Calculated properties

nickel orthosilicate (Fd-3m, #227) (temperature: 300) was studied in hybrid DFT (HSE06), where its HSE06-BTE ratio of four-phonon to total scattering for heat-conducting modes at T = 300 K equals 2.9 % and its phonon mean free path at 50% cumulative lattice thermal conductivity at 300 K (BTE, HSE06) equals 115.4 nm. Within DFT (r2SCAN), LiCaO (P42/mmc) is found to have a photon-energy span of the optically clear window above the lowest-lying plasmon mode of 0.38 eV, a spectral width of the hyperbolic region of 0.26 eV, a CIELAB chroma C*_ab of 19, a CIE 1976 lightness (L*) of 48, an a* (redness/greenness) of 5 and a colour coordinate b* of 18. Within DFT (r2SCAN), Ba2BiAlTe3Se2 (Cmc21, #36) is found to have a compression modulus of 33 GPa. HfTi2GeO8 (C2, #5) was studied in DFT (r2SCAN), where its maximum electromechanical coupling coefficient k_t² equals 3.0 %, its highest longitudinal piezoelectric charge constant equals 10.0 pC/N, its largest e_33 over all crystal orientations equals 1.66 C/m², its highest e31,f of a substrate-clamped film equals 1.46 C/m², its highest longitudinal piezoelectric g constant equals 53.0 mV m/N and its max. harvester FoM e31,f²/ε equals 12.2 GPa. CuBe4O5 (P42/mmc) was studied in HSE06, on the structure from r²SCAN+U, where its ε_∞ equals 3.44. Within r²SCAN's bands fitted to HSE06's (with spin-orbit coupling), Mg3CdSb8 (P1) is found to have an E_CBM − E_VBM of the bands used (HSE06+SOC) of 1.35 eV. Within DFT (LDA), TlPb (P63/mmc) is found to have a mass density of 12.14 g/cc, a ΔE vs. competing phases of 7 meV atom⁻¹ and a DOS at E_F of 0.51 per eV per atom. Within hybrid DFT (HSE06), Sr6GeN2Se (Pmn21) is found to have a theoretical energy gap of 0.81 eV. Within DFT (r2SCAN), CsKHfMoN4 (P213, #198) is found to have an atomic volume of 20.1 Å³/atom. a CaGeN2(100) slab (P41212, #92) was studied in DFT (r2SCAN), where its surface energy σ equals 1.05 J/m2. NaIn2S3 (P-3m1) was studied in DFT (r2SCAN), where its shear modulus μ equals 31 GPa and its Young's modulus equals 78 GPa. InGeSe (R-3m) (carriers: both) was studied in hybrid DFT (HSE06), where its minimum direct CB1–CB2 splitting near the CBM (HSE06, up to 5 eV) equals 0.87 eV, its smallest principal hole effective mass (HSE06) equals 0.09 m0, its largest eigenvalue of the HSE06 hole effective mass tensor equals 1.11 m0, its assured hole DOS mass m_dh calculated with the HSE06 hybrid functional equals 0.42 m0, its N_v*K* for holes (HSE06) equals 2.6 and its assured hole complexity factor calculated with the HSE06 hybrid functional equals 2.6. magnesium aluminate spinel (Fd-3m, #227) (temperature: 300) was studied in DFT (r2SCAN), where its r2SCAN BTE lattice thermal conductivity along c at 300 K equals 35.69 W m-1 K-1. In the lab, it shows a thermal conductivity of 14.6 W/(m K) (spinel, 300 K). Li2In4AlAs3Se4 (C2) was studied in TASK, where its theoretical E_g^dir − E_g (TASK) equals 0.00 eV. Within DFT (r2SCAN), ZnAlGeN3 (C2221) is found to have a formation enthalpy of -0.75 eV/atom. CdAsP (I212121, #24) (temperature: 300) was studied in DFT (r2SCAN), where its highest principal lattice thermal conductivity (LTC) at 300 K from an r2SCAN phonon BTE calculation equals 5.54 W m-1 K-1, its average lattice thermal conductivity κ_L at 300 K without isotope scattering (Boltzmann transport equation, r2SCAN) equals 4.25 W m-1 K-1, its four-phonon contribution to the total scattering rate of heat-carrying phonons at 300 K (BTE, r2SCAN) equals 8.0 %, its Λ_50 at 300 K (phonon BTE, r2SCAN) equals 70.7 nm, its aa component of the lattice thermal conductivity tensor at 300 K (BTE with r2SCAN force constants) equals 3.15 W m-1 K-1 and its lattice thermal cond. κ_latt ∥ b (T = 300 K, r2SCAN, Boltzmann eq.) equals 3.93 W m-1 K-1. LiTlS (P4/nmm, #129) (temperature: 300) was studied in Boltzmann equation in PET-MAD, on a structure that the potential relaxed and DFT didn't, where its mean frequency-normalised phonon linewidth at 300 K from MLIP-based Boltzmann transport equals 9.71 %. Li2MgSi4Se2S2 (P-3m1, #164) was studied in r²SCAN+rVV10 with independent particles and HSE06's gap, where its difference in optical absorption threshold between polarizations equals 1.34 eV, its ion-clamped dielectric constant within the independent-particle approximation (IPA) equals 6.93, its maximum theoretical power conversion efficiency (PCE) of a solar absorber layer 500 nm thick equals 23.5 % and its optical absorption coefficient α at 589 nm equals 2.44 per μm. La3Mg2As2S2 (R-3m, #166) was studied in r²SCAN+rVV10, for the best-conducting or the mean polarisation, where its energy ħω_pl of the lowest plasma resonance (highest-conductivity or mean polarisation) equals 1.80 eV. Ni3O4 (Cmmm, #65) was studied in r²SCAN+U (remark: without scattering by spins), where its a-axis lattice thermal conductivity κ_lat at 300 K (r2SCAN+U, phonon BTE) equals 17.40 W m-1 K-1, its b-axis κ_L at 300 K from the phonon BTE with r2SCAN+U equals 18.24 W m-1 K-1, its phonon thermal conductivity in the c direction at 300 K from the BTE with r2SCAN+U force constants equals 35.57 W m-1 K-1, its lattice thermal conductivity along the most conductive direction at 300 K (BTE, r2SCAN+U) equals 35.57 W m-1 K-1 and its average lattice thermal conductivity of the isotopically pure crystal at 300 K (BTE, r2SCAN+U) equals 24.69 W m-1 K-1. Within DFT (r2SCAN), RhSnSbO6 (Pc, #7) is found to have an aa component of the lattice thermal conductivity tensor at 300 K (BTE with r2SCAN force constants) of 23.26 W m-1 K-1, a lattice thermal cond. κ_latt ∥ b (T = 300 K, r2SCAN, Boltzmann eq.) of 24.38 W m-1 K-1, a r2SCAN BTE lattice thermal conductivity along c at 300 K of 21.63 W m-1 K-1, a Λ_50 at 300 K (phonon BTE, r2SCAN) of 164.5 nm, an average lattice thermal conductivity κ_L at 300 K without isotope scattering (Boltzmann transport equation, r2SCAN) of 23.68 W m-1 K-1 and a four-phonon contribution to the total scattering rate of heat-carrying phonons at 300 K (BTE, r2SCAN) of 2.1 %. AgPdAuSiSe4 (Iba2, #45) was studied in rev-vdW-DF2, where its formation enthalpy equals -0.24 eV/atom. Cs2MgGeTe4 (Fddd, #70) was studied in r²SCAN+rVV10, where its compression modulus equals 13 GPa. Within DFT (r2SCAN), a ZnGe5As2(001) slab (P-4m2, #115) is found to have a surface energy σ of 0.65 J/m2. Within DFT (r2SCAN), lithium niobate (Pca21, #29) is found to have a mass density of 4.63 g/cc, a ΔE vs. competing phases of 17 meV atom⁻¹ and an atomization energy per atom of 6.09 eV/atom. Experimentally, LiNbO3 (R3c) has a density of 4.7 g/cm³ (single crystal, Li-deficient). Within HSE06, on the structure from r²SCAN+rVV10, PbGeTe2 (R3m, #160) is found to have an ε_∞ (HSE06) of 27.72. matlockite-type calcium fluorobromide was studied in r²SCAN+rVV10, where its mass density equals 3.89 g/cc, its ΔE vs. competing phases equals -40 meV atom⁻¹ and its atomization energy per atom equals 4.85 eV/atom. Within HSEsol, monoclinic barium bismuthate (C2/m, #12) is found to have a magnetic moment per atom of 0.00 μ_B/atom. Within DFT (r2SCAN), YB2C4 (Cmmm, #65) is found to have a mass density of 3.70 g/cc, a ΔE vs. competing phases of 65 meV atom⁻¹, an atomization energy per atom of 7.02 eV/atom and a DOS at E_F of 0.14 per eV per atom. Within Boltzmann equation in r²SCAN+U, with Mg's mass set to 65.4, Ca5Mg4V6O24 (I4122, #98) (temperature: 300, mass of: Mg, mass: 65.4) is found to have a κ_C/(κ_P + κ_C) at T = 300 K (phonon BTE, r2SCAN+U, mass substitution on one element) of 27.55 %, a relative contribution of four-phonon processes to the scattering of heat-carrying modes at 300 K, from the r²SCAN+U Boltzmann transport equation with the atomic mass of one element modified of 4.2 %, a κ-weighted median phonon MFP at 300 K with mass substitution on one element (Boltzmann transport, r2SCAN with Hubbard U) of 31.0 nm, a κ_L along a at 300 K (r2SCAN+U BTE, one element's mass changed) of 3.03 W m-1 K-1, a b-axis κ_L at 300 K (r2SCAN+U, phonon BTE, one element's mass altered) of 3.03 W m-1 K-1 and a lattice thermal conductivity along the c axis at 300 K (BTE, r2SCAN+U, one element's mass altered) of 2.55 W m-1 K-1. Mn2Si13C11N4 (Cmc21, #36) was studied in DFT (r2SCAN), where its magnetic moment per atom equals 0.00 μ_B/atom. Within hybrid DFT (HSE06), CsRbInSb2 (Pnma) is found to have a theoretical lowest direct bandgap of 1.42 eV.